First-principles data

formula & case & functional & remark & result \\
\hline
amorphous In-Ga-O with In:Ga = 1:2 & O atom (neighbours Ga at 1.83 Å (which has 5 O), Ga at 1.93 Å (5 O), In at 2.16 Å (6 O)), pristine structure from quench run 6, 1 eV line broadening, absolute energy scale set by the measured peak of ZnO & r²SCAN with a full core hole & not checked against measurements; a learned potential made the glass & O K-edge XAS peak cross-section (1st of 4 peaks) 1.10 Mb; O K-edge XAS peak cross-section (peak 2 of 4) 1.02 Mb; O K-edge absorption cross section at the 3rd of 4 peaks 0.80 Mb; oxygen K-edge X-ray absorption cross section at peak 4 of 4 0.44 Mb \\
amorphous Ga-Zn-O with Ga:Zn = 1:1 & Zn atom (bonded to 5 O at 2.02 to 2.18 Å), melt-quench model no. 8, without defects & LAK on r²SCAN geometries & such values missed their lab check; a learned potential made the glass & QCC C_Q for Zn-67 15.3 MHz \\